r2SCAN+D3(BJ) run on monoclinic TaPtSe₂Te₂ [Pm], freestanding sheet, layer count 1 finished: mean distance to the nearest neighbour = 2.588 Å, height between the outermost atoms = 3.655 Å, lattice constant a = 3.670 Å, lattice constant b = 6.211 Å